With transition-state theory on r2SCAN+rVV10, we obtain for the reaction O-H* + O-VO(OiPr)2* → (O)2VO(OiPr)* + iPrOH (later ligand exchange; following O-H* + VO(OiPr)3 → O-VO(OiPr)2* + iPrOH; the grafted V is bonded to one O of the surface) on non-crystalline SiO$_{2}$ with 4.1 surface OH per nm² (lateral cell area of 1.45 nm²) (remark: this method missed its lab check on barriers; one patch of a glass that a learned potential made; the products lie above the transition state) a log k (base 10, s⁻¹), 100 °C of 5.4, a log k (base 10, s⁻¹), 200 °C of 6.8, a log k (base 10, s⁻¹), 300 °C of 7.7 and a log k (base 10, s⁻¹), 400 °C of 8.3.